Computed values

HSE06 gives KZnSb (space group P63/mmc) a theoretical smallest direct gap of 1.244 eV.

r²SCAN predicts that CsBi2F7 (space group Cmmm) (at 5 GPa) has a lattice constant a of 7.107 Å, a lattice constant b of 11.48 Å, a lattice constant c of 4.439 Å, a density of 6.270 g/cm³, a mean distance to the nearest neighbour of 2.348 Å and a shortest distance from Bi to its first shell of neighbours of 2.240 Å.

PBEsol predicts that Ca2Co2BSi (space group Immm) (-3% biaxial strain in the (100) plane) has a density of states within about 0.2 eV of the Fermi level of 0.479 states/eV per atom and a mean in-plane stress, positive in tension of -4.628 GPa.

SOGGA11-X predicts that F$_6$RaSn (space group R$\bar{3}$, No. 148) has a theoretical band gap of 10.0 eV.

SevenNet-0 (machine-learned potential) gives AgBa$_2$NPt (space group P4/mmm, No. 123) a shear modulus (Hill average) of 25.32 GPa, a Young's modulus (Hill average) of 68.41 GPa, an elastic constant C11 of 75.28 GPa, an elastic constant C12 of 41.61 GPa, an elastic constant C13 of 60.59 GPa and an elastic constant C33 of 373.9 GPa.

r²SCAN predicts that Ag2UO4 (space group I4/mmm) has a hole mass (harmonic mean over directions) of 1.169 m_e.

rVV10 gives Cl$_6$InSb (space group P312, No. 149) a hole mass (harmonic mean over directions) of 1.387 m_e, a shear modulus (Hill average) of 5.75 GPa, a Young's modulus (Hill average) of 15.08 GPa, an elastic constant C11 of 29.79 GPa and an elastic constant C12 of 14.34 GPa.

r²SCAN gives Zr2NiSb (space group Amm2) (remark: without LO-TO splitting) a highest zone-center phonon of 231 cm-1.